Computed values

| crystal | theory | result |
|---|---|---|
| chemisorbed oxygen on Ni(111) with -3.5% lattice strain | the mean of r2SCAN and BEEF-vdW | O adsorption energy at 1/4 ML -2.19 eV; change in work function at 1/4 ML 0.96 eV; energy of swapping the top two layers under oxygen 0.00 eV/atom |
| Cu Σ5(210) GB with a vacancy at its large-volume site (2× supercell) | r2SCAN (CP2K, on a learned potential's structure, mesh ang: 28, transmission mesh ang: 130) | specific resistance 0.292 fΩ m² |
| O₂ on 1/2 ML O/V(110) | BEEF-vdW (VASP, free layers: 2, k points: 12, layers: 4) | O2 dissociation barrier 0.00 eV; O2 dissociative adsorption energy -7.80 eV; work function before O2 arrives 5.57 eV |
| oxygen on Mo(110) at -3% strain | the mean of r2SCAN and BEEF-vdW | O adsorption energy at 1/4 ML -4.18 eV; energy of swapping the top two layers under oxygen 0.00 eV/atom |
| a Σ3(112) grain boundary in Mo with O in hole 1 and O in hole 3 | r2SCAN (CP2K, on a learned potential's structure, mesh ang: 28, transmission mesh ang: 130) | specific resistance 2.825 fΩ m² |
| the insertion of SiCl2 into H3Si-GeH3 | CCSD(T) (PySCF, basis: cc-pV(T+d)Z, threshold: 3e-05) | insertion barrier 83.72 kJ/mol |
| second variant of the (101̄5) grain boundary in ruthenium with the atom at its most crowded site removed | r2SCAN (VASP, on a learned potential's structure, cutoff ev: 450, mesh ang: 32, semicore: True) | segregation energy per defect -1.52 eV; boundary energy 2.537 J/m² |
| Sb-doped a-Co₀.₅₀Si₀.₅₀/Si contact sample 1 (dopant on Si site 2, layer 2, coordination: 1 Co + 4 Si) | r2SCAN | volume added by the dopant 7.46 Å³; energy left once the dopant is taken out 0.00030 eV; volume change left once the dopant is taken out, in size 0.17 Å³ |
| hydrogen migrating along Si⁰-Si¹⁺-O at a thick interface between (001)-oriented silicon and SiO₂ (structure H with a charge of +1, entry no. 29, 2.36 Å Si-Si bond, 145° Si-O-Si angle) | HSE06 | formation energy relative to the atom in crystalline Si and a host with the same charge -1.46 eV; migration barrier 1.50 eV |
| boron impurity occupying silicon site 1 in plane 2, surrounded by 4 Si, at an amorphous Ti₀.₅₀Si₀.₅₀ contact on silicon (sample 14) | r2SCAN (VASP, unrelaxed, k points: 2) | segregation energy from the bulk -0.74 eV; shift of the electron barrier 0.180 eV |
| As in a void of the film (site 3, with 3 Ti, 2 Ge and 2 Si as neighbours) at a contact of amorphous Ti0.50(Si,Ge)0.50 on Si0.5Ge0.5, sample 17 | r2SCAN (VASP, unrelaxed, k points: 2) | segregation energy from the bulk 0.21 eV; shift of the electron barrier 0.003 eV |
| Si migration along Si³⁺–O–C (C replacing Si⁴⁺) at the Si(110)/SiO₂ interface under +4.0% strain (model D, crossing 32, ∠Si–O–Si = 178°) | HSE06 (VASP, on relaxed structures, arrangements: 6, force limit: 0.02) | formation energy relative to the atom in crystalline Si 2.50 eV |